Computed values

Calculations on Ga2NP [P-6m2] with DFT (LDA) yield a formation energy of 0.34 eV/atom.

With PET-OMAD-S (machine-learned potential), we obtain for monoclinic TaNbP$_2$ (tantalum niobium phosphide) [C2, #5] a formation energy of -1.07 eV/atom.

Calculations on triclinic B3 Fe1 Li3 O7 [P$\bar{1}$, #2] with PBE+U yield a formation energy of -2.55 eV/atom.

With PBE+D3(BJ), we obtain for monoclinic SnMoTe$_4$ (tin molybdenum telluride) [P2$_1$/m, #11] a formation energy of -0.08 eV/atom.

With DFT-PBE, we obtain for hexagonal Ba$_2$CuS$_3$ (barium copper sulfide) [P$\bar{6}$, #174] a formation energy of -1.10 eV/atom.

With DFT (LDA), we obtain for trigonal As1 Ga1 P2 Sb2 [P3m1, #156] a formation energy of 0.15 eV/atom.

With revPBE, we obtain for YSc4In3N8 [Pm] (remark: doubtful: it includes the strain energy of another functional's geometry) a formation energy of -1.05 eV/atom.

With PET-OMAD-S (machine-learned potential), we obtain for rhombohedral Zr$_5$Al$_2$C$_3$ (zirconium aluminum carbide) [R$\bar{3}$m, #166] a formation energy of -0.77 eV/atom.

Calculations on monoclinic lithium metaniobate [C2/c, #15] with DFT-r2SCAN yield a formation energy of -2.80 eV/atom. Measurements on LiNbO3 (hexagonal, R3c) find a formation enthalpy of -2.8299 eV/atom (298 K).

With revTPSS, we obtain for tetragonal Pb$_2$HfTiO$_6$ (lead hafnium titanium oxide) [P4/mmm, #123] (remark: doubtful: it includes the strain energy of another functional's geometry) a formation energy of -2.44 eV/atom.

Calculations on rhombohedral PtCu$_2$Al intermetallic [R$\bar{3}$m, #166] with LAK yield a formation energy of -0.19 eV/atom.

With DFT-PBEsol, we obtain for orthorhombic YNbSi$_2$ (yttrium niobium silicide) [Pmc2$_1$, #26] (remark: doubtful: it includes the strain energy of another functional's geometry) a formation energy of -0.69 eV/atom.

With AM05, we obtain for half-Heusler NiTiSb a formation energy of -0.53 eV/atom.

Calculations on trigonal Cu$_2$GaInO$_4$ (copper gallium indium oxide) [P$\bar{3}$m1, #164] with vdW-DF-cx yield a formation energy of -1.26 eV/atom.

Calculations on rhombohedral Ga1 In1 Se1 Te1 [R3m, #160] with DFT-r2SCAN (remark: doubtful: it includes the strain energy of another functional's geometry) yield a formation energy of -0.54 eV/atom.

With DFT-PBE, we obtain for orthorhombic LaZn$_2$Si$_2$ (lanthanum zinc silicide) [Imm2, #44] a formation energy of -0.37 eV/atom.

Calculations on tetragonal Ge2 Sc1 Ta1 Te2 [P4mm, #99] with RPBE (remark: doubtful: it includes the strain energy of another functional's geometry) yield a formation energy of -0.42 eV/atom.

With DFT (LDA), we obtain for HfSSe [P3m1] a formation energy of -1.53 eV/atom.

Calculations on tetragonal molybdenum mononitride [I4/mmm, #139] with DFT (LDA) (remark: doubtful: it includes the strain energy of another functional's geometry) yield a formation energy of -0.49 eV/atom. When MoN (phase not stated) is measured, the formation enthalpy is -17 kcal/mol.

With DFT-r2SCAN, we obtain for tetragonal GaCu$_2$ intermetallic [I4/mmm, #139] a formation energy of -0.07 eV/atom.

Calculations on CrB-type ThRh with MACE-MPA-0 (machine-learned potential) yield a formation energy of -0.97 eV/atom. Experiment gives it a formation enthalpy of -232.6 kJ/mol (orthorhombic, 298 K).

With PBE+U, we obtain for orthorhombic KNiTiO$_4$ (potassium nickel titanium oxide) [Pnma, #62] a formation energy of -2.27 eV/atom.

With PET-OMat-S (machine-learned potential), we obtain for a sheet of Bi2 Ge1 Te4 a formation energy of -0.19 eV/atom.

Calculations on tetragonal La$_2$FeAl$_8$ intermetallic [P4/mmm, #123] with MACE-MPA-0 (machine-learned potential) yield a formation energy of -0.30 eV/atom.

Calculations on tetragonal Fe$_9$Ga$_2$Si (iron gallium silicide) [I4/mmm, #139] with PET-OMat-S (machine-learned potential) yield a formation energy of -0.16 eV/atom.

With PET-OMAD-S (machine-learned potential), we obtain for AgCuAl4 [P4/mmm] a formation energy of 0.08 eV/atom.

Calculations on MgZnO2 [P3m1] (P3m1 order with 17% unlike pairs) with SevenNet-0 (machine-learned potential) yield a formation energy of -2.07 eV/atom.

With DFT-r2SCAN, we obtain for orthorhombic Hg3 Pb3 S1 Te5 [Pmmm, #47] a formation energy of -0.22 eV/atom.

Calculations on cubic silver fluosilicate [Fm$\bar{3}$m, #225] with DFT-PBE (remark: doubtful: it includes the strain energy of another functional's geometry) yield a formation energy of -2.22 eV/atom.

Calculations on cubic chromium ditelluride [Pa$\bar{3}$, #205] (in the ferromagnetic phase) with DFT-PBEsol yield a formation energy of -0.11 eV/atom.

Calculations on tetragonal As2 Bi2 Ga1 In3 [P$\bar{4}$m2, #115] with MACE-MPA-0+D3(BJ) (machine-learned potential) yield a formation energy of -0.03 eV/atom.

With PET-OMat-S+D3(BJ) (machine-learned potential), we obtain for In3GaSe4 [P3m1] a formation energy of -0.49 eV/atom.